Computed values

TPSS gives KCaTa2O6 in Cmmm a calculated bandgap of 0.0 eV.
DFT (PBEsol) gives SrMnHgGa₂ in P4/mmm a volume per atom of 22 Å3/atom.
DFT (PBEsol) gives La6BiSbO6 in Cm a formation enthalpy of -2.9 eV atom⁻¹.
optPBE-vdW gives SrPbZnSb₂ in Cmc2₁ a N(E) within ~0.2 eV of EF of 0.065 states/eV per atom.
DFT (PBEsol) gives LaAg₂Cd₂ in I4/mmm a volume per atom of 23 Å3/atom.
r2SCAN meta-GGA gives Sr₂MgO₂I₂ in C2/m (ε_biax = +2% in the (001) plane) a strain energy Es of 5.322 meV/atom and an average in-plane normal stress (+ tensile, − compressive) of 1.695 GPa.
MVS gives C49 ZrSi₂ (ε_biax = +2% in the (010) plane) a N(E) within ~0.2 eV of EF of 0.210 states/eV per atom.
HSE06+D3 gives GeCl₃F₃Si in C2/m (at 3 GPa) a distance from Si to its farthest first-shell neighbor of 1.998 Å and a relative change in volume ΔV/V0 of -20.01 %.
mBEEF predicts that TaCoSi in Pnma has a N(E) within ~0.4 eV of EF of 0.371 states/eV per atom.
r2SCAN meta-GGA predicts that GaAl4As2Sb3 in I-4m2 (-1% biaxial strain in the (001) plane) has a calculated minimum vertical band gap of 1.261 eV.
HSE06 hybrid DFT predicts that Lu₃PbC in Pm-3m has a volume per atom of 22 Å3/atom.
MACE-MPA-0 (machine-learned potential) gives Nb₈Fe in I4/mmm a formation enthalpy of 0.0 eV atom⁻¹.
TM predicts that TaCo₂Al₅ in I4/mmm has a N(E) within ~0.2 eV of EF of 0.178 states/eV per atom.
DFT (PBEsol) gives Mn3Fe2Co2 in Fmmm a lowest zone-centre optic mode frequency (negative when imaginary) of -108.1 1/cm.
DFT-LDA gives α-HgS (remark: doubtful) a CBM effective mass of 0.61 m_e. In the lab, HgS (β, F-43m) shows an electron mass of 0.028 m_e.
PET-OMat-S (machine-learned potential) predicts that InAlNSb in P2₁/m has a G_Hill of 33.22 GPa, an isotropic Young's modulus in the Voigt–Reuss–Hill (VRH) scheme of 82.22 GPa, a νH of 0.237, an isotropic aggregate VP of 4.115 km/s, a polycrystalline transverse sound velocity of 2.414 km/s and a Debye temperature from elastic constants of 292.5 K.
DFT (PBEsol) predicts that Fe3In4 in C2/m (at 12 GPa) has a magnetic moment of 0.0 μB per atom.
DFT-LDA predicts that MgHf3Pt2 in P4/mmm has a N(E) within ~0.2 eV of EF of 0.805 states/eV per atom.
PET-MAD-S 1.6 (machine-learned potential) predicts that Ba₅SrLa₂Sn₈ in I4/mmm (remark: without LO-TO splitting) has an ω_max(Γ) of 139 1/cm.
DFT (PBEsol) predicts that La₂MnZnAs₂S₂ in P-4m2 (ε_biax = +0.5% in the (100) plane) has a volume per atom of 22 Å3/atom.
PET-MAD-S 1.6 (machine-learned potential) predicts that TiW₂Ge₂ in P4/mbm has a lowest zone-centre optic mode frequency (negative when imaginary) of -33.85 1/cm.
r²SCAN+D3(BJ) predicts that Ga₂Al₄N₅As in Cm (remark: doubtful: it includes the strain energy of another functional's geometry) has a formation enthalpy of -1.0 eV atom⁻¹.
r2SCAN meta-GGA gives Cr₃W₆Ta₂ in C2/m a volume per atom of 15 Å3/atom.
vdW-DF-cx gives BaPbBr in R-3m an elastic stiffness c44 of 20.70 GPa and a νH of 0.329.